Simulation summary

At the DFT (PBEsol) level, Se substituting for S in CuS2 (Pa-3) (1 in 16) shows a substitution energy E_sub of 0.2 eV.